Calculated properties

| crystal | theory | energy change from the start [eV] |
|---|---|---|
| Si: silicon with 3 O added, structure ab2281 | PBEsol | -0.41 |
| HfO2: polar orthorhombic HfO2 with 2 Si and 2 H added, and 2 Hf removed, structure 39e713 | PBEsol | -2.61 |
| Cu: the Cu(111) surface with 1 Cl, 2 O and 1 H added, structure 870d89 | PBEsol | -0.54 |
| GaN: GaN with 3 F added and 1 Ga removed, in charge state +1, structure b4c29f | PBEsol | -0.20 |
| MoSe2: monolayer MoSe2 with 1 C, 1 O and 1 H added, and 1 Se removed, structure 984b84 | PBEsol | 0.68 |
| Al2O3: α-Al2O3 with 1 Al and 1 H added, in charge state +2, structure a16233 | PBEsol | 0.28 |
| SiO2: α-quartz with 1 O and 1 P added, and 1 Si removed, in charge state +1, structure 6255d0 | PBEsol | -0.02 |